Relaxed structures from a DFT study of an ordered monolayer of the amine C12H27N (R-NH2 → RNH2*, R = dodecyl) on bare Re(0001)

They can include metastable forms, forms that only their symmetry keeps from distorting, and reference structures, such as a clean host or a free molecule. Many lattices were held, and may come from another functional. Learned potentials proposed many of the starting structures, and made any amorphous part.

A slab (12 C, 27 H, 1 N and 12 Re atoms), relaxed in rev-vdW-DF2 with the first 6 atoms held:
52
Lattice="0 4.7658 0 -4.1273 -2.3829 0 0 0 42" pbc="T T F"
Re -1.376 -0.794 1
Re -2.752 1.589 1
Re 0 1.589 1
Re -2.752 -1.589 3.226
Re -1.376 0.794 3.226
Re 0 3.177 3.226
Re -1.385 -0.775 5.534
Re -2.753 1.594 5.528
Re -0.018 1.593 5.535
Re -2.748 -1.58 7.618
Re -0.001 3.188 7.617
Re -1.387 0.805 7.716
N -1.253 0.764 10.03
H -0.315 0.345 10.118
H -2.398 -0.944 10.323
H -1.185 1.749 10.317
C -2.232 0.024 10.843
H -3.196 0.566 10.776
C -1.809 -0.217 12.289
H -0.82 4.047 12.292
H -2.976 2.746 12.478
H -1.666 0.745 12.817
C -2.808 -1.085 13.049
H -3.79 -0.573 13.084
H -1.375 2.828 14.423
C -2.361 3.331 14.466
H -3.517 1.515 14.622
H -2.198 -0.506 15.044
C -3.345 2.436 15.212
H -0.2 0.561 15.271
H -1.9 1.552 16.556
C -2.882 2.059 16.617
H -4.039 0.242 16.772
H -2.709 2.979 17.207
C -3.864 1.161 17.363
H -0.718 4.053 17.426
H -2.416 0.274 18.705
C -3.398 0.783 18.767
H -0.426 1.348 18.925
H -3.222 1.703 19.355
C -0.255 2.271 19.512
H -1.237 2.779 19.565
H -2.954 -1 20.878
C -3.933 -0.485 20.924
H -0.967 0.089 21.075
H -3.761 0.437 21.512
C -0.806 1.013 21.659
H -1.784 1.527 21.686
C -0.378 0.659 23.081
H -3.542 2.504 23.087
H -1.122 0.016 23.579
H -0.253 1.566 23.696

A slab (12 C, 27 H, 1 N and 12 Re atoms), relaxed in rev-vdW-DF2 with the first 6 atoms held:
52
Lattice="0 4.7658 0 -4.1273 -2.3829 0 0 0 42" pbc="T T F"
Re -1.376 -0.794 1
Re -2.752 1.589 1
Re 0 1.589 1
Re -2.752 -1.589 3.226
Re -1.376 0.794 3.226
Re 0 3.177 3.226
Re -1.376 -0.794 5.533
Re -2.768 1.59 5.532
Re -0.009 1.605 5.535
Re -2.76 -1.587 7.619
Re -1.387 0.791 7.619
Re -0.004 3.187 7.718
N -0.112 3.07 10.033
H -0.948 2.471 10.101
H -3.426 0.122 10.309
H -1.017 0.143 10.383
H -3.436 2.448 10.827
C -0.259 4.266 10.879
H -1.603 3.363 12.299
C -0.674 3.967 12.318
H -1.64 1.111 12.601
H -4.038 0.955 12.814
C -0.918 0.466 13.139
H -4.108 -1.331 13.202
H -2.369 -0.418 14.476
C -1.444 0.187 14.547
H -2.454 2.08 14.793
H -0.717 4.325 15.097
C -1.734 1.451 15.351
H -0.808 2.054 15.432
H -3.204 0.564 16.669
C -2.282 1.172 16.751
H -3.302 -1.703 16.981
H -1.56 0.549 17.313
C -2.584 2.438 17.546
H -1.66 3.043 17.628
H -4.061 1.566 18.867
C -3.136 2.169 18.945
H -0.024 1.679 19.167
H -2.418 1.545 19.511
C -3.429 -1.323 19.733
H -2.504 -0.719 19.8
C -3.969 -1.573 21.142
H -0.769 0.208 21.081
H -0.856 2.703 21.355
H -3.247 2.577 21.71
C -0.124 2.094 21.917
H -3.326 0.315 21.959
H -1.57 1.257 23.325
C -0.636 1.846 23.335
H -4.026 -1.101 23.931
H -0.842 2.79 23.865

A slab (12 C, 27 H, 1 N and 12 Re atoms), relaxed in rev-vdW-DF2 with the first 6 atoms held:
52
Lattice="0 4.7658 0 -4.1273 -2.3829 0 0 0 42" pbc="T T F"
Re -1.376 -0.794 1
Re -2.752 1.589 1
Re 0 1.589 1
Re -2.752 -1.589 3.226
Re -1.376 0.794 3.226
Re 0 3.177 3.226
Re -1.379 -0.794 5.529
Re -2.773 1.59 5.537
Re -0.013 1.605 5.532
Re -2.75 -1.588 7.617
Re -1.375 0.803 7.615
Re -0.017 3.183 7.72
N -4.024 0.858 10.043
H -3.081 1.261 10.133
H -3.975 -0.125 10.337
H -1.017 0.205 10.315
H -1.835 3.48 10.799
C -0.862 4.007 10.848
H -3.548 2.369 12.263
C -0.415 4.263 12.286
H -1.562 1.314 12.469
H -0.272 3.307 12.825
H -2.374 -0.115 13.115
C -1.389 0.388 13.051
H -4.051 -1.135 14.392
C -0.913 0.754 14.456
H -2.057 2.581 14.612
H -0.75 -0.169 15.044
C -1.882 1.663 15.206
H -2.865 1.161 15.279
H -0.419 2.551 16.532
C -1.402 2.048 16.605
H -2.551 -0.894 16.76
H -1.225 1.131 17.199
H -3.356 2.451 17.432
C -2.372 2.955 17.356
H -0.91 3.853 18.675
C -1.89 3.342 18.753
H -3.046 0.394 18.916
H -1.704 2.426 19.345
C -2.866 -0.525 19.506
H -3.846 -1.034 19.574
C -2.403 -0.144 20.913
H -1.426 0.375 20.856
H -3.58 1.659 21.071
H -2.223 -1.062 21.502
C -3.403 0.737 21.655
H -0.248 2.595 21.693
C -2.964 1.098 23.073
H -2.009 1.652 23.068
H -3.712 1.729 23.58
H -2.817 0.193 23.686

A slab (24 C, 54 H, 2 N and 28 Re atoms), relaxed in rev-vdW-DF2 with the first 14 atoms held:
108
Lattice="-6.8788 -7.1486 0 4.1273 -2.3829 0 0 0 42" pbc="T T F"
Re -2.752 -7.943 1
Re -4.127 -5.56 1
Re -1.376 -5.56 1
Re -2.752 -3.177 1
Re 0 -3.177 1
Re 2.751 -3.177 1
Re 1.376 -0.794 1
Re -5.503 -6.354 3.226
Re -2.751 -6.354 3.226
Re 0 -6.354 3.226
Re -1.376 -3.971 3.226
Re 1.376 -3.971 3.226
Re 0 -1.589 3.226
Re 2.752 -1.589 3.226
Re -2.769 -7.924 5.531
Re -4.136 -5.562 5.535
Re -1.408 -5.558 5.538
Re -2.766 -3.174 5.522
Re -0.021 -3.162 5.544
Re 2.745 -3.179 5.544
Re 1.344 -0.8 5.535
Re -5.518 -6.342 7.614
Re -0.014 -6.329 7.621
Re -1.394 -3.965 7.631
Re 1.346 -3.984 7.629
Re 2.733 -1.591 7.616
Re -2.773 -6.352 7.722
Re 0.004 -1.585 7.739
N -2.847 -6.382 10.011
N -0.101 -1.473 10.059
H -0.361 -0.478 10.077
H -2.822 -7.394 10.192
H -3.8 -6.055 10.22
H -0.95 -2.007 10.284
H -0.846 -5.974 10.449
H 1.946 -1.699 10.483
H -1.938 -4.591 10.576
C -1.844 -5.667 10.822
H 0.931 -3.913 10.947
C 0.984 -1.752 11.033
C 0.817 -3.109 11.705
H 1.005 -0.96 11.808
H -5.117 -5.469 12.102
H -0.221 -3.192 12.084
C -1.955 -5.926 12.32
H -2.724 -7.966 12.444
H 2.83 -3.277 12.512
C -1.805 -7.401 12.705
H -2.911 -5.53 12.715
H -1.154 -5.349 12.817
C 1.785 -3.309 12.876
H -2.512 -3.086 12.933
C 1.544 -4.615 13.636
H 1.685 -2.459 13.579
H -4.638 -7.122 13.959
H 0.503 -4.621 14.014
C -1.491 -7.589 14.187
H -6.343 -7.237 14.425
H -0.576 -7.015 14.431
H -0.588 -2.478 14.452
C -5.414 -6.661 14.605
H -2.3 -7.141 14.797
C -1.634 -2.45 14.816
H -1.888 -4.6 14.921
H 2.433 -3.963 15.499
C -1.935 -3.729 15.602
H -3.995 -8.699 15.866
H -2.979 -3.691 15.972
C -4.997 -6.794 16.069
H -4.074 -6.204 16.237
H 0.054 -3.978 16.423
H 1.191 -1.675 16.362
C -4.762 -8.234 16.516
H -5.77 -6.331 16.713
C -0.994 -3.962 16.785
H -1.206 -6.117 16.853
C -1.284 -5.257 17.546
H -1.059 -3.105 17.481
H -0.569 -0.717 17.784
H -2.335 -5.247 17.898
C -4.326 -8.345 17.976
H -3.4 -7.756 18.128
H 1.86 -3.223 18.257
H 0.696 -5.483 18.388
C 2.785 -2.637 18.427
H -5.092 -7.876 18.624
C -0.355 -5.481 18.739
H -4.653 -5.256 18.817
H -0.439 -4.624 19.434
C -0.634 -6.776 19.503
H 0.074 -2.284 19.685
H -1.689 -6.784 19.838
C 3.2 -2.766 19.892
H -2.751 -9.336 20.066
H -1.635 -2.408 20.118
C -0.712 -1.834 20.322
H -2.793 -4.587 20.376
H 2.428 -2.305 20.537
C -3.847 -4.591 20.713
H -4.026 -6.763 20.824
H 0.176 -6.107 21.392
C -4.137 -5.882 21.477
C -0.331 -1.983 21.793
H -5.168 -5.887 21.867
H 0.595 -1.431 22.023
H -0.169 -3.038 22.065
H -3.456 -6.01 22.332
H -1.123 -1.587 22.448

A slab (24 C, 54 H, 2 N and 28 Re atoms), relaxed in rev-vdW-DF2 with the first 14 atoms held:
108
Lattice="-6.8788 -7.1486 0 4.1273 -2.3829 0 0 0 42" pbc="T T F"
Re -2.752 -7.943 1
Re -4.127 -5.56 1
Re -1.376 -5.56 1
Re -2.752 -3.177 1
Re 0 -3.177 1
Re 2.751 -3.177 1
Re 1.376 -0.794 1
Re -5.503 -6.354 3.226
Re -2.751 -6.354 3.226
Re 0 -6.354 3.226
Re -1.376 -3.971 3.226
Re 1.376 -3.971 3.226
Re 0 -1.589 3.226
Re 2.752 -1.589 3.226
Re -5.508 -7.936 5.54
Re -2.78 -7.947 5.539
Re -1.385 -5.569 5.536
Re -4.145 -5.544 5.54
Re -2.784 -3.18 5.538
Re -0.021 -3.169 5.512
Re 2.731 -3.15 5.549
Re -5.517 -6.365 7.627
Re -2.763 -6.349 7.621
Re 1.368 -3.974 7.613
Re -1.389 -3.948 7.613
Re -0.026 -1.619 7.616
Re -0.017 -6.352 7.734
Re -4.134 -8.724 7.754
N -0.005 -6.246 10.043
H 0.316 -4.167 10.045
H 2.666 -3.029 9.991
N 2.715 -2.002 10.065
H -1 -6.446 10.203
H -2.139 -8.731 10.329
H -3.599 -4.679 10.361
H 1.804 -1.684 10.419
H -3.886 -6.766 10.806
C 0.404 -5.012 10.762
C -3.055 -8.735 10.954
H 1.473 -5.104 11.021
C -3.319 -7.357 11.554
H -2.361 -6.828 11.7
H -1.519 -4.707 11.655
H 3.974 -2.326 11.767
H -0.274 -2.56 11.882
C -0.459 -4.713 11.981
C -0.154 -3.366 12.636
H -0.371 -5.52 12.733
H -5.008 -7.92 12.82
H -4.976 -5.442 12.815
C -4.04 -7.387 12.904
H 0.906 -3.331 12.959
H -3.312 -5.418 13.404
C -4.264 -5.983 13.465
H -2.125 -3.15 13.494
H -3.429 -7.973 13.619
H 3.167 -3.322 13.821
C -1.07 -3.103 13.832
C -0.832 -1.772 14.541
H -0.955 -3.927 14.563
H -1.609 -6.4 14.792
C -4.763 -5.946 14.909
H 0.22 -1.719 14.885
H -5.708 -6.517 14.996
H 0.087 -6.326 15.288
C -0.849 -6.904 15.422
H 1.308 -3.993 15.383
H -4.032 -6.465 15.561
C 2.358 -3.948 15.732
H 2.475 -1.787 15.767
H -1.651 -2.409 16.44
C 2.589 -2.632 16.474
H -2.252 -4.903 16.743
H 3.637 -2.592 16.828
C -1.279 -6.831 16.886
H -2.212 -7.411 17.026
H -0.557 -4.822 17.242
H 0.597 -2.463 17.309
C -1.493 -5.4 17.38
H -4.642 -4.943 17.517
H -5.095 -7.42 17.701
C 1.647 -2.43 17.662
H 1.757 -3.279 18.365
C 1.892 -1.118 18.407
H -2.887 -3.382 18.695
H -3.936 -8.237 18.756
C -1.928 -5.318 18.843
H -2.865 -5.892 18.979
H -1.195 -3.314 19.205
C -2.135 -3.886 19.335
H -0.093 -0.936 19.254
H -1.172 -5.817 19.48
H -1.665 -8.28 19.622
C 0.96 -0.904 19.599
C -5.668 -6.735 20.333
H 1.07 -1.746 20.31
H -4.612 -6.7 20.662
H 0.636 -4.207 20.662
C -2.58 -3.801 20.796
H -3.531 -4.353 20.92
H -3.519 -8.935 21.236
H 2.329 -4.19 21.206
C 1.378 -4.743 21.278
H -1.841 -4.322 21.433
C -2.458 -8.914 21.537
H -2.271 -7.95 22.035
H -6.439 -7.328 22.286
H 1.043 -4.697 22.325

A slab (24 C, 54 H, 2 N and 28 Re atoms), relaxed in rev-vdW-DF2 with the first 14 atoms held:
108
Lattice="-6.8788 -7.1486 0 4.1273 -2.3829 0 0 0 42" pbc="T T F"
Re -2.752 -7.943 1
Re -4.127 -5.56 1
Re -1.376 -5.56 1
Re -2.752 -3.177 1
Re 0 -3.177 1
Re 2.751 -3.177 1
Re 1.376 -0.794 1
Re -5.503 -6.354 3.226
Re -2.751 -6.354 3.226
Re 0 -6.354 3.226
Re -1.376 -3.971 3.226
Re 1.376 -3.971 3.226
Re 0 -1.589 3.226
Re 2.752 -1.589 3.226
Re -2.772 -7.944 5.521
Re -1.383 -5.562 5.538
Re -4.153 -5.543 5.543
Re -2.78 -3.184 5.531
Re -0.017 -3.161 5.536
Re 2.741 -3.185 5.54
Re 1.343 -0.797 5.543
Re -4.136 -8.717 7.627
Re -5.523 -6.362 7.632
Re -2.793 -6.372 7.616
Re -1.397 -3.981 7.618
Re 1.361 -3.969 7.616
Re -0.008 -6.346 7.733
Re -0.014 -1.601 7.735
N -0.208 -6.448 10.026
H -1.222 -6.628 10.054
N -0.092 -1.558 10.051
H -3.426 -5.947 10.208
H -1.096 -1.751 10.158
H 0.916 -3.371 10.314
H 0.057 -0.568 10.289
H -0.061 -5.495 10.377
C -3.633 -5.07 10.857
C 0.699 -2.462 10.915
H 1.672 -1.98 11.121
H -2.657 -4.651 11.16
H -5.443 -5.88 11.658
H -1.031 -3.257 11.893
C -4.471 -5.515 12.05
H -3.551 -7.465 12.208
C -0.042 -2.853 12.191
H 0.97 -4.756 12.398
H -0.58 -7.032 12.698
H -0.255 -1.955 12.803
C -3.823 -6.623 12.876
C 0.674 -3.904 13.041
H -2.873 -6.261 13.315
H 1.616 -3.489 13.448
H -5.679 -7.509 13.529
H -1.139 -4.835 13.742
C -4.746 -7.123 13.985
C -0.207 -4.421 14.179
H 3.071 -1.909 14.25
H -3.325 -3.94 14.426
H -5.055 -6.266 14.615
H -0.531 -3.573 14.813
C -4.135 -8.203 14.874
C 0.445 -5.487 15.058
H -3.216 -7.812 15.354
H 1.347 -5.069 15.545
H 0.865 -1.942 15.465
H -1.408 -6.439 15.623
C 1.776 -1.54 15.95
C -0.509 -6.027 16.123
H 2.716 -3.463 16.289
H -3.669 -5.563 16.416
H -5.443 -7.822 16.55
H -0.876 -5.188 16.746
C 2.358 -2.599 16.883
C -4.032 -4.715 17.03
H 0.457 -3.473 17.427
H 3.256 -2.192 17.389
H -3.139 -4.306 17.54
H -1.786 -8.023 17.557
C 1.357 -3.073 17.935
C -5.024 -5.227 18.074
H -1.866 -2.622 18.307
H -4.093 -7.152 18.43
H 1.006 -2.201 18.52
H -1.271 -6.755 18.671
C 1.911 -4.13 18.888
C -4.45 -6.284 19.017
H -0.011 -4.965 19.424
H 2.809 -3.73 19.398
H -3.555 -5.875 19.524
H -6.337 -7.191 19.559
C 0.893 -4.578 19.935
C -5.455 -6.755 20.067
H -2.36 -4.136 20.315
H 0.556 -3.698 20.515
H 2.347 -1.512 20.499
H -1.71 -8.262 20.627
C -2.706 -3.26 20.897
C -4.885 -7.772 21.054
H -0.53 -6.46 21.433
H -1.811 -2.871 21.416
H -3.989 -7.343 21.539
H 0.077 -1.473 21.659
C 0.38 -6.078 21.927
C 0.984 -1.045 22.12
H 0.077 -5.231 22.565
H -3.363 -4.49 22.585
H -6.212 -7.33 22.728
H 1.402 -1.802 22.802

A slab (12 C, 27 H, 1 N and 16 Re atoms), relaxed in rev-vdW-DF2 with the first 8 atoms held:
56
Lattice="-2.7515 -4.7658 0 4.1273 -2.3829 0 0 0 42" pbc="T T F"
Re 1.376 -5.56 1
Re 0 -3.177 1
Re 2.751 -3.177 1
Re 1.376 -0.794 1
Re -1.376 -3.971 3.226
Re 1.376 -3.971 3.226
Re 0 -1.589 3.226
Re 2.752 -1.589 3.226
Re 1.353 -5.534 5.541
Re -0.004 -3.177 5.543
Re 2.72 -3.17 5.538
Re 1.359 -0.786 5.517
Re -1.409 -3.981 7.616
Re -0.017 -1.568 7.616
Re 2.734 -1.584 7.63
Re 1.361 -3.957 7.742
H 0.521 -4.773 10.123
N 1.251 -4.056 10.052
H 0.223 -2.25 10.232
H 2.12 -4.487 10.391
H 2.778 -1.987 10.411
C 0.885 -2.873 10.867
C 2.098 -2.059 11.29
H 1.759 -1.029 11.514
H 0.311 -3.188 11.762
H -2.167 -3.947 12.126
H 3.264 -3.615 12.278
C 2.854 -2.611 12.5
C 1.235 -6.456 12.956
H 0.823 -5.446 13.153
H 2.144 -2.755 13.339
H -0.342 -3.447 13.887
H 1.03 -0.802 14
C -2.165 -4.573 14.203
C -1.077 -3.619 14.698
H 2.601 -5.012 14.91
H 3.976 -2.353 15.014
H 1.469 -2.983 15.623
H 0.109 -5.11 15.727
C -0.344 -4.122 15.941
C 0.737 -3.162 16.437
H 0.282 -2.175 16.65
H -1.077 -4.3 16.752
H 3.29 -2.521 17.365
H 1.932 -4.646 17.463
C 1.475 -3.661 17.678
C 2.553 -2.696 18.174
H 2.095 -1.709 18.38
H 0.744 -3.841 18.491
H -1.773 -4.399 19.136
H -0.379 -1.783 19.215
C 3.284 -3.184 19.425
C -2.532 -4.585 19.916
H 1.147 -5.994 20.173
H 2.545 -3.365 20.228
H -2.009 -4.961 20.809

A slab (12 C, 27 H, 1 N and 16 Re atoms), relaxed in rev-vdW-DF2 with the first 8 atoms held:
56
Lattice="2.7515 4.7658 0 -5.503 0 0 0 0 42" pbc="T T F"
Re -2.751 1.589 1
Re 0 1.589 1
Re -1.376 3.971 1
Re 1.376 3.971 1
Re -4.127 0.794 3.226
Re -1.376 0.794 3.226
Re -2.751 3.177 3.226
Re 0 3.177 3.226
Re -2.739 1.582 5.538
Re -0.015 1.579 5.541
Re -1.375 3.971 5.524
Re 1.376 3.988 5.538
Re -4.119 0.799 7.615
Re -2.748 3.18 7.617
Re 0.007 3.172 7.616
Re -1.383 0.791 7.742
N -1.237 0.803 10.035
H -0.225 0.66 10.13
H -1.427 1.774 10.315
H 0.664 3.677 10.296
H -3.803 0.826 10.43
C 0.782 4.602 10.892
C -3.324 0.374 11.327
H -1.212 4.287 11.629
H 1.39 4.356 11.785
H -2.751 2.315 12.133
H 0.244 2.197 12.213
C -3.263 1.39 12.469
C 0.86 1.754 13.019
H 0.336 0.825 13.323
H -2.642 0.981 13.29
H -1.078 3.525 13.932
H 1.451 3.635 13.918
C 0.91 2.712 14.209
C -0.471 3.084 14.747
H -3.991 2.258 15.02
H -1.005 2.162 15.053
H -2.644 0.213 15.619
H -5.169 0.088 15.669
C -0.42 4.054 15.927
C -1.799 4.417 16.478
H 0.195 3.616 16.736
H -2.322 3.492 16.79
H -3.974 1.55 17.344
H -0.993 1.415 17.409
C -4.496 0.623 17.657
C -0.369 0.981 18.215
H -0.889 0.054 18.53
H -3.875 0.188 18.463
H 0.204 2.876 19.082
H -2.336 2.747 19.159
C -0.317 1.951 19.395
C -1.702 2.297 19.941
H 0.303 1.513 20.198
H -2.221 1.394 20.303
H -1.645 3.009 20.779

A slab (12 C, 27 H, 1 N and 16 Re atoms), relaxed in rev-vdW-DF2 with the first 8 atoms held:
56
Lattice="-2.7515 -4.7658 0 4.1273 -2.3829 0 0 0 42" pbc="T T F"
Re 1.376 -5.56 1
Re 0 -3.177 1
Re 2.751 -3.177 1
Re 1.376 -0.794 1
Re -1.376 -3.971 3.226
Re 1.376 -3.971 3.226
Re 0 -1.589 3.226
Re 2.752 -1.589 3.226
Re 1.35 -5.536 5.536
Re -0.007 -3.173 5.542
Re 2.716 -3.169 5.536
Re 1.359 -0.785 5.519
Re -0.019 -6.334 7.632
Re -1.404 -3.969 7.618
Re -0.018 -1.556 7.615
Re 1.366 -3.965 7.728
N 1.313 -3.763 10.007
H 1.322 -2.733 10.043
H 0.365 -4.066 10.258
H -1.846 -4.03 10.375
H -0.824 -1.783 10.516
C 2.299 -4.319 10.957
C 2.047 -5.789 11.265
H 0.963 -5.945 11.442
H 2.264 -3.742 11.903
H 1.433 -1.227 12.043
H -0.211 -3.726 12.332
C -1.297 -3.87 12.494
C -1.564 -5.322 12.892
H 0.104 -0.69 13.078
H -1.549 -3.215 13.351
H 1.838 -3.116 13.811
H 0.307 -5.662 13.928
C -0.778 -5.743 14.134
C 1.653 -2.388 14.625
H -0.981 -5.021 14.949
H 0.571 -2.464 14.852
H 2.354 -4.935 15.519
H 3.543 -2.713 15.63
C 2.462 -2.799 15.855
C 2.155 -4.217 16.339
H 1.073 -4.306 16.557
H 2.269 -2.081 16.676
H -1.266 -4.381 17.236
H -0.087 -2.151 17.355
C -1.169 -2.244 17.573
C -1.473 -3.662 18.055
H 1.571 -6.138 18.266
H 2.757 -3.911 18.395
H 1.934 -1.462 18.992
H 0.403 -3.992 19.079
C -0.679 -4.069 19.297
C -1.011 -5.481 19.781
H -0.877 -3.344 20.107
H 0.676 -0.8 20.055
H -0.414 -5.762 20.662
